compound  space group  system  observed  theory  remark  surface energy γ [J/m^2]
CsCl-type CoFe  -  (110) surface, 8.0 Å thick film  -  PET-OMat-S (machine-learned potential)  -  2.32
α-Bi2Pd  -  (010) surface, 8.5 Å thick film  -  r2SCAN meta-GGA  doubtful: it includes the strain energy of another functional's geometry  0.63
GaP  -  (110) surface, 21.1 Å thick film  surface energy = 1.9 J/m² (zinc-blende, (110) face)  DFT-LDA  doubtful: it includes the strain energy of another functional's geometry  1.01
Ge2Si4Ta3  No. 5  (001) surface, 20.0 Å thick film  -  MACE-MPA-0 (machine-learned potential)  -  1.61
Ag  -  (001) surface, 18.2 Å thick film  Ag (Fm-3m): mean surface energy = 1.14 J/m² (crystal-vapor)  DFT (PBEsol)  -  1.07
MnZn  No. 221  (110) surface, 10.4 Å thick film  -  DFT (PBEsol)  -  1.88
ordered InP0.5As0.5  No. 160  (11-20) surface, 6.4 Å thick film  -  r2SCAN meta-GGA  doubtful: it includes the strain energy of another functional's geometry  0.67
ordered TiSe0.5S0.5  No. 187  (11-20) surface, 6.6 Å thick film  -  DFT (PBEsol)  -  1.24
PbSi  No. 186  (10-10) surface, 3.8 Å thick film  -  DFT (PBE)  -  0.44
Co2PtAl  I4/mmm  (100) surface, 7.3 Å film  -  PET-OMat-S (machine-learned potential)  -  2.05
S2SeZn3  No. 160  (11-20) surface, 7.7 Å thick film  -  CHGNet 0.3.0 (machine-learned potential)  -  0.31
wurtzite SZn  No. 186  (11-20) surface, 7.7 Å thick film  -  PW91+U  doubtful: it includes the strain energy of another functional's geometry  0.41
fcc La  -  (001) surface, 5.1 Å thick film  -  DFT-LDA  doubtful: it includes the strain energy of another functional's geometry  0.87
NNbTa  No. 156  (11-20) surface, 7.8 Å thick film  -  BLYP  doubtful: it includes the strain energy of another functional's geometry  2.17
Ti4O5  I4/m  (100) surface, 6.6 Å film  -  DFT-LDA  doubtful: it includes the strain energy of another functional's geometry  1.84
Ta2VC3  I4/mmm  (110) surface, 4.4 Å film  -  DFT (PBE)  doubtful: it includes the strain energy of another functional's geometry  1.60
PdSe  P63/mmc  (11-20) surface, 3.9 Å film  -  DFT (PBEsol)  doubtful: it includes the strain energy of another functional's geometry  0.52
ordered Ge0.5Si0.5O2  No. 20  (110) surface, 14.9 Å thick film  -  PBE+D3  doubtful: it includes the strain energy of another functional's geometry  1.13
Cu3Mg2Si  No. 194  (10-10) surface, 8.6 Å thick film  -  DFT (PBEsol)  -  1.38
ordered Mg0.5Zn0.5O  No. 12  (100) surface, 12.9 Å thick film  -  DFT (PBE)  -  0.73
CdGeN2  No. 156  (11-20) surface, 4.9 Å thick film  -  DFT (PBEsol)  -  0.92
CNZr2  No. 123  (110) surface, 11.5 Å thick film  -  DFT-LDA  doubtful: it includes the strain energy of another functional's geometry  1.81
AgBiS2  No. 166  (11-20) surface, 8.0 Å thick film  -  PET-OMat-S (machine-learned potential)  -  0.26
In3Mg  No. 139  (100) surface, 4.6 Å thick film  -  PET-OMat-S (machine-learned potential)  -  0.48
wurtzite CdS  P63mc  (10-10) surface, 7.1 Å film  -  MACE-MPA-0 (machine-learned potential)  -  0.29
SrAgAs  P63/mmc  (11-20) surface, 8.9 Å film  -  revPBE+D3(BJ)  doubtful: it includes the strain energy of another functional's geometry  1.30
Au2AgPd  P-6m2  (11-20) surface, 8.7 Å film  -  r2SCAN meta-GGA  doubtful: it includes the strain energy of another functional's geometry  1.22
AuCoSe4  No. 14  (010) surface, 6.0 Å thick film  -  DFT (PBE)  -  0.29
Ag2AuTi  No. 123  (110) surface, 7.1 Å thick film  -  DFT (PBE)  doubtful: it includes the strain energy of another functional's geometry  1.14
GaAl3As4  Cm  (010) surface, 6.0 Å film  -  SevenNet-l3i5 (machine-learned potential)  -  0.62
BiIn  No. 194  (10-10) surface, 7.2 Å thick film  -  DFT (PBEsol)  -  0.23
Ge6NbTa2  No. 21  (001) surface, 6.7 Å thick film  -  PET-MAD-S 1.6 (machine-learned potential)  -  1.72